Computed values

Sn2Nb2O5 [P-1, no. 2] by r2SCAN+rVV10 → volumetric mass density 5.48 g/cm3, energy relative to the most stable decomposition products 71 meV/atom, cohesive energy 6.07 eV atom⁻¹, density of states at the Fermi energy 0.06 per eV per atom
LiMgCr6GaC3 [P312] by DFT-r2SCAN → volumetric mass density 4.88 g/cm3, energy relative to the most stable decomposition products 131 meV/atom, cohesive energy 4.10 eV atom⁻¹, density of states at the Fermi energy 0.14 per eV per atom
CaRuSiSe5 [P1, no. 1] by DFT-r2SCAN → volumetric mass density 4.78 g/cm3, energy relative to the most stable decomposition products 72 meV/atom, cohesive energy 4.11 eV atom⁻¹, density of states at the Fermi energy 0.08 per eV per atom
CaF2-type PtGa2 by DFT-PBEsol → volumetric mass density 10.71 g/cm3, energy relative to the most stable decomposition products 8 meV/atom, density of states at the Fermi energy 0.38 per eV per atom
TaFe5C [P4/mmm, no. 123] by DFT-r2SCAN → volumetric mass density 9.35 g/cm3, energy relative to the most stable decomposition products 87 meV/atom, cohesive energy 5.67 eV atom⁻¹, density of states at the Fermi energy 0.56 per eV per atom
YIn4N5 [R3m, no. 160] by DFT-r2SCAN → volumetric mass density 6.60 g/cm3, energy relative to the most stable decomposition products 53 meV/atom, cohesive energy 4.18 eV atom⁻¹
ScHf(CN2)2N [P3c1, no. 158] by r2SCAN+rVV10 → volumetric mass density 4.62 g/cm3, energy relative to the most stable decomposition products 58 meV/atom, cohesive energy 6.60 eV atom⁻¹
Ba4CuInBi4 [Pna21, no. 33] by DFT-r2SCAN → volumetric mass density 6.54 g/cm3, energy relative to the most stable decomposition products 61 meV/atom, cohesive energy 3.22 eV atom⁻¹, density of states at the Fermi energy 0.01 per eV per atom
CuCdO2 [I41/amd] by DFT-r2SCAN → volumetric mass density 7.33 g/cm3, energy relative to the most stable decomposition products 89 meV/atom, cohesive energy 3.59 eV atom⁻¹
ScCrF5 [C2/c, no. 15] by r2SCAN+U → volumetric mass density 3.08 g/cm3, energy relative to the most stable decomposition products 28 meV/atom
Ag3Ge2 [P-3m1] by DFT-r2SCAN → volumetric mass density 7.90 g/cm3, energy relative to the most stable decomposition products 314 meV/atom, cohesive energy 2.96 eV atom⁻¹, density of states at the Fermi energy 0.31 per eV per atom
Sr2LaO3 [C2/m, no. 12] by DFT-r2SCAN → volumetric mass density 5.86 g/cm3, energy relative to the most stable decomposition products 50 meV/atom, cohesive energy 5.65 eV atom⁻¹, density of states at the Fermi energy 0.11 per eV per atom
AgCuRhTiO4 [Pm, no. 6] by r2SCAN+U → volumetric mass density 6.39 g/cm3, energy relative to the most stable decomposition products 81 meV/atom, density of states at the Fermi energy 0.11 per eV per atom
BiZn2RhO5 [Pmc21, no. 26] by r2SCAN+rVV10 → volumetric mass density 7.63 g/cm3, energy relative to the most stable decomposition products 36 meV/atom, cohesive energy 4.24 eV atom⁻¹
higher manganese silicide Mn4Si7, no spin by DFT-r2SCAN → volumetric mass density 5.20 g/cm3, cohesive energy 4.16 eV atom⁻¹, density of states at the Fermi energy 0.849 per eV per atom [observed: Mn4Si7 (tetragonal Mn4Si7 type, P-4c2): density 5.186 g/cm³]
Cu4HfO4 [P21/c, no. 14] by DFT-r2SCAN → volumetric mass density 7.12 g/cm3, energy relative to the most stable decomposition products 60 meV/atom, cohesive energy 5.25 eV atom⁻¹
RaMn2N2 [P-3m1, no. 164] by DFT-r2SCAN → volumetric mass density 7.77 g/cm3, energy relative to the most stable decomposition products 168 meV/atom, cohesive energy 3.94 eV atom⁻¹, density of states at the Fermi energy 0.25 per eV per atom
TaNb2Se5 [C2221, no. 20] by r2SCAN+rVV10 → volumetric mass density 7.46 g/cm3, energy relative to the most stable decomposition products 1 meV/atom, cohesive energy 5.43 eV atom⁻¹, density of states at the Fermi energy 0.45 per eV per atom
GaAlS3 [R3m, no. 160], no spin by r2SCAN+rVV10 → volumetric mass density 3.41 g/cm3, cohesive energy 4.14 eV atom⁻¹
C5N [R-3c, no. 167] by r2SCAN+rVV10 → volumetric mass density 2.15 g/cm3, energy relative to the most stable decomposition products 127 meV/atom, cohesive energy 7.11 eV atom⁻¹
Re2RuZn2P3 [Pnma, no. 62] by r2SCAN+rVV10 → volumetric mass density 10.57 g/cm3, cohesive energy 4.85 eV atom⁻¹, density of states at the Fermi energy 0.421 per eV per atom
Lu2NiO4 [P21, no. 4] by r2SCAN+U → volumetric mass density 9.60 g/cm3, energy relative to the most stable decomposition products 86 meV/atom
Ti2ReIr [Cmcm, no. 63] by DFT-r2SCAN → volumetric mass density 13.30 g/cm3, energy relative to the most stable decomposition products -95 meV/atom, cohesive energy 6.85 eV atom⁻¹, density of states at the Fermi energy 0.17 per eV per atom
CsAlCl3 [R-3m, no. 166] by DFT-r2SCAN → volumetric mass density 2.43 g/cm3, energy relative to the most stable decomposition products 50 meV/atom, cohesive energy 3.56 eV atom⁻¹
Cs5KAsI3 [C2/m, no. 12] by DFT-r2SCAN → volumetric mass density 3.58 g/cm3, energy relative to the most stable decomposition products 24 meV/atom, cohesive energy 2.31 eV atom⁻¹
Cu2GeO4 [P4/nmm] by r2SCAN+U → volumetric mass density 5.05 g/cm3
Zn3PtO5 [Pmn21, no. 31] by DFT-r2SCAN → volumetric mass density 7.68 g/cm3, energy relative to the most stable decomposition products 9 meV/atom, cohesive energy 4.01 eV atom⁻¹
PmP2O6Br [P21/c] by r2SCAN+rVV10 → volumetric mass density 3.97 g/cm3, energy relative to the most stable decomposition products 29 meV/atom
Mn5Ni5Ga2 [Amm2, no. 38] by DFT-r2SCAN → volumetric mass density 7.57 g/cm3, energy relative to the most stable decomposition products 73 meV/atom, cohesive energy 4.01 eV atom⁻¹, density of states at the Fermi energy 0.64 per eV per atom
Zn4SiN4 [Pnma, no. 62] by DFT-r2SCAN → volumetric mass density 4.81 g/cm3, energy relative to the most stable decomposition products 72 meV/atom, cohesive energy 3.67 eV atom⁻¹
CuAgBi [P3, no. 143] by r2SCAN+rVV10 → volumetric mass density 10.01 g/cm3, energy relative to the most stable decomposition products 68 meV/atom, cohesive energy 3.21 eV atom⁻¹, density of states at the Fermi energy 0.39 per eV per atom
ordered W0.5Mo1.5N3 [P6322, no. 182] by DFT-r2SCAN → volumetric mass density 8.61 g/cm3, cohesive energy 5.92 eV atom⁻¹, density of states at the Fermi energy 0.017 per eV per atom